HSE run on bixbyite indium oxide, magnesium-zinc pair (MgIn–ZnIn), charge -1, spin 1/2, on the In site with 6 O at a mean 2.18 Å and the In site with 6 O at a mean 2.19 Å, about C1 symmetry, nucleus: In with 6 O at 2.15 to 2.20 Å, 2.17 Å from the atom with the most spin (remark: this charge is never the stable one; the isotropic part lacks core polarization) finished: ¹¹⁵In HFC tensor principal value closest to zero = -109 MHz, principal ¹¹⁵In hyperfine coupling constant of intermediate magnitude = -112 MHz, largest-magnitude principal value of the ¹¹⁵In hyperfine tensor = -119 MHz
HSE run on InGaZnO4 (P2/m), W on In's site next to a vacancy of Zn, Ga and Zn ordered in rows, charge 0, spin 1/2, on the In site with 6 O at a mean 2.19 Å, about C1 symmetry, nucleus: In with 6 O at 2.16 to 2.21 Å, 3.48 Å from the atom with the most spin (remark: sensitive to the k-mesh; rough, as it's sensitive to the k-mesh; the isotropic part lacks core polarization) finished: ¹¹⁵In HFC tensor principal value closest to zero = 112 MHz, principal ¹¹⁵In hyperfine coupling constant of intermediate magnitude = 112 MHz, largest-magnitude principal value of the ¹¹⁵In hyperfine tensor = 117 MHz